First-principles data

At the ωB97M-V//PBE0-D3(BJ) level, the gas-phase reaction GaMe2(OiPr) → GaMe(OiPr) + Me (remark: not checked against measurements) shows a bond dissociation enthalpy at 298 K of 315.1 kJ/mol, a Gibbs energy of reaction at 298 K and 1 bar of 269 kJ/mol, a Gibbs energy of reaction at 500 K and 1 bar of 237 kJ/mol and a Gibbs energy of reaction at 700 K and 1 bar of 204 kJ/mol.
According to ωB97M(2)//PBE0-D3(BJ), the gas-phase reaction ZnCl(NSi2H6) → ZnCl + NSi2H6 (NSi2H6: disilylamido) (remark: not checked against measurements) has a bond dissociation enthalpy at 298 K of 387.4 kJ/mol.
According to ωB97M-V//PBE0-D3(BJ), the gas-phase reaction CoMe(CO)4 → CoMe(CO)3 + CO (remark: this method missed its lab check; a ground state's spin is unsure) has a bond dissociation enthalpy at 298 K of 106.3 kJ/mol, a Gibbs energy of reaction at 298 K and 1 bar of 54 kJ/mol, a Gibbs energy of reaction at 500 K and 1 bar of 19 kJ/mol and a Gibbs energy of reaction at 700 K and 1 bar of -15 kJ/mol.
According to ωB97M(2)//PBE0-D3(BJ), the gas-phase reaction Ni(CO)3(PH3) → Ni(CO)2(PH3) + CO (remark: this method missed its lab check) has a bond dissociation enthalpy at 298 K of 161.5 kJ/mol.
According to CCSD(T)//PBE0-D3(BJ), the gas-phase reaction Ti(MeCp)Me3 → Ti(MeCp)Me2 + Me has a bond dissociation enthalpy at 298 K of 243.8 kJ/mol.
According to r2SCAN-D4//PBE0-D3(BJ), the gas-phase reaction MoF5(NHtBu) → MoF5 + NHtBu (remark: not checked against measurements) has a bond dissociation enthalpy at 298 K of 232.5 kJ/mol.
According to ωB97M(2)//PBE0-D3(BJ), the gas-phase reaction Ir(EtCp)(C2H4)2 → Ir(EtCp)(C2H4) + C2H4 (remark: not checked against measurements) has a bond dissociation enthalpy at 298 K of 211.9 kJ/mol.
At the ωB97M(2)//PBE0-D3(BJ) level, the gas-phase reaction ZrF3(OH) → ZrF3 + OH (remark: not checked against measurements) shows a bond dissociation enthalpy at 298 K of 538.8 kJ/mol.
At the PBE0-D3(BJ) level, the gas-phase reaction SeMe(iPr) → SeMe + iPr shows a bond dissociation enthalpy at 298 K of 240.6 kJ/mol and a reaction entropy at 298 K and 1 bar of 175 J/(mol K).
At the r2SCAN-D4//PBE0-D3(BJ) level, the gas-phase reaction HfF4(NHMe2) → HfF4 + HNMe2 (remark: not checked against measurements) shows a bond dissociation enthalpy at 298 K of 112.7 kJ/mol.
At the CCSD(T)//PBE0-D3(BJ) level, the gas-phase reaction InBr3(NH2Me) → InBr3 + MeNH2 shows a bond dissociation enthalpy at 298 K of 130.6 kJ/mol.
At the ωB97M-V//PBE0-D3(BJ) level, the gas-phase reaction NbEtCl4 → NbCl4 + Et (remark: not checked against measurements) shows a bond dissociation enthalpy at 298 K of 145.4 kJ/mol, a Gibbs energy of reaction at 298 K and 1 bar of 88 kJ/mol, a Gibbs energy of reaction at 500 K and 1 bar of 50 kJ/mol and a Gibbs energy of reaction at 700 K and 1 bar of 12 kJ/mol.
According to ωB97M(2)//PBE0-D3(BJ), the gas-phase reaction Ir(C5Me5)(chd) → Ir(C5Me5) + chd (chd: 1,3-cyclohexadiene) (remark: not checked against measurements) has a bond dissociation enthalpy at 298 K of 489.2 kJ/mol.
According to ωB97M-V//PBE0-D3(BJ), the gas-phase reaction LaCp2(CF3) → LaCp2 + CF3 (remark: not checked against measurements) has a bond dissociation enthalpy at 298 K of 358.0 kJ/mol, a Gibbs energy of reaction at 298 K and 1 bar of 312 kJ/mol, a Gibbs energy of reaction at 500 K and 1 bar of 279 kJ/mol and a Gibbs energy of reaction at 700 K and 1 bar of 246 kJ/mol.
According to PBE0-D3(BJ), the gas-phase reaction Cr(CO)5(PF3) → Cr(CO)4(PF3) + CO (remark: this method missed its lab check) has a bond dissociation enthalpy at 298 K of 190.7 kJ/mol and a reaction entropy at 298 K and 1 bar of 153 J/(mol K).
At the ωB97M-V//PBE0-D3(BJ) level, the gas-phase reaction Cu(nacnac)(C2H4) → Cu(nacnac) + C2H4 (nacnac: N,N'-dimethyl-2,4-pentanediiminato) (remark: this method missed its lab check) shows a bond dissociation enthalpy at 298 K of 126.5 kJ/mol, a Gibbs energy of reaction at 298 K and 1 bar of 77 kJ/mol, a Gibbs energy of reaction at 500 K and 1 bar of 42 kJ/mol and a Gibbs energy of reaction at 700 K and 1 bar of 9 kJ/mol.
At the r2SCAN-D4//PBE0-D3(BJ) level, the gas-phase reaction Zr(OH)(OMe)3 → Zr(OMe)3 + OH (remark: not checked against measurements) shows a bond dissociation enthalpy at 298 K of 502.5 kJ/mol.
At the r2SCAN-D4//PBE0-D3(BJ) level, the gas-phase reaction AlMe2(NC4H8) → AlMe2 + NC4H8 (NC4H8: pyrrolidino) (remark: not checked against measurements) shows a bond dissociation enthalpy at 298 K of 360.8 kJ/mol.
At the ωB97M-V//PBE0-D3(BJ) level, the gas-phase reaction MoO2(Me-amd)2 → MoO2(Me-amd) + Me-amd (Me-amd: N,N'-dimethylacetamidinato) (remark: not checked against measurements; unsure, as CCSD(T) disagrees) shows a bond dissociation enthalpy at 298 K of 266.1 kJ/mol, a Gibbs energy of reaction at 298 K and 1 bar of 203 kJ/mol, a Gibbs energy of reaction at 500 K and 1 bar of 159 kJ/mol and a Gibbs energy of reaction at 700 K and 1 bar of 116 kJ/mol.
According to PBE0-D3(BJ), the gas-phase reaction PCl2(OEt) → PCl2 + OEt (remark: not checked against measurements) has a bond dissociation enthalpy at 298 K of 342.8 kJ/mol and a reaction entropy at 298 K and 1 bar of 191 J/(mol K).
At the r2SCAN-D4//PBE0-D3(BJ) level, the gas-phase reaction Mo(CO)5(SMe2) → Mo(CO)4(SMe2) + CO (remark: this method missed its lab check) shows a bond dissociation enthalpy at 298 K of 161.5 kJ/mol.
According to r2SCAN-D4//PBE0-D3(BJ), the gas-phase reaction GeF3(OH) → GeF2(OH) + F has a bond dissociation enthalpy at 298 K of 509.9 kJ/mol.
According to CCSD(T)//PBE0-D3(BJ), the gas-phase reaction Ni(allyl)2 → Ni(allyl) + allyl (remark: not checked against measurements; a large T1 diagnostic; the program warned about an electronic state) has a bond dissociation enthalpy at 298 K of 378.9 kJ/mol.
At the ωB97M(2)//PBE0-D3(BJ) level, the gas-phase reaction Ti(MeCp)(OiPr)3 → Ti(MeCp)(OiPr)2 + OiPr (remark: not checked against measurements) shows a bond dissociation enthalpy at 298 K of 377.9 kJ/mol.
According to r2SCAN-D4//PBE0-D3(BJ), the gas-phase reaction SnMe3(OEt) → SnMe3 + OEt (remark: not checked against measurements) has a bond dissociation enthalpy at 298 K of 317.1 kJ/mol.
According to ωB97M-V//PBE0-D3(BJ), the gas-phase reaction WO2(NH2)2 → WO2(NH2) + NH2 (remark: not checked against measurements) has a bond dissociation enthalpy at 298 K of 412.6 kJ/mol, a Gibbs energy of reaction at 298 K and 1 bar of 362 kJ/mol, a Gibbs energy of reaction at 500 K and 1 bar of 328 kJ/mol and a Gibbs energy of reaction at 700 K and 1 bar of 295 kJ/mol.
At the ωB97M-V//PBE0-D3(BJ) level, the gas-phase reaction CuCl(PEt3) → CuCl + PEt3 (remark: this method missed its lab check; unsure, as CCSD(T) disagrees) shows a bond dissociation enthalpy at 298 K of 216.9 kJ/mol, a Gibbs energy of reaction at 298 K and 1 bar of 171 kJ/mol, a Gibbs energy of reaction at 500 K and 1 bar of 137 kJ/mol and a Gibbs energy of reaction at 700 K and 1 bar of 104 kJ/mol.
At the CCSD(T)//PBE0-D3(BJ) level, the gas-phase reaction SiF4(NCMe) → SiF4 + MeCN (NCMe: acetonitrile) (remark: not checked against measurements; a ligand is only loosely held) shows a bond dissociation enthalpy at 298 K of 10.5 kJ/mol.
According to CCSD(T)//PBE0-D3(BJ), the gas-phase reaction SnMe3(Me-amd) → SnMe2(Me-amd) + Me (Me-amd: N,N'-dimethylacetamidinato) has a bond dissociation enthalpy at 298 K of 287.7 kJ/mol.
At the ωB97M-V//PBE0-D3(BJ) level, the gas-phase reaction CdH2 → CdH + H shows a bond dissociation enthalpy at 298 K of 308.3 kJ/mol, a Gibbs energy of reaction at 298 K and 1 bar of 273 kJ/mol, a Gibbs energy of reaction at 500 K and 1 bar of 249 kJ/mol and a Gibbs energy of reaction at 700 K and 1 bar of 224 kJ/mol.
At the ωB97M(2)//PBE0-D3(BJ) level, the gas-phase reaction Ru(dmbd)(CO)3 → Ru(CO)3 + dmbd (dmbd: 2,3-dimethylbutadiene) (remark: not checked against measurements) shows a bond dissociation enthalpy at 298 K of 311.2 kJ/mol.
According to CCSD(T)//PBE0-D3(BJ), the gas-phase reaction ZnEt2(thf) → ZnEt2 + THF (thf: tetrahydrofuran) (remark: not checked against measurements) has a bond dissociation enthalpy at 298 K of 37.3 kJ/mol.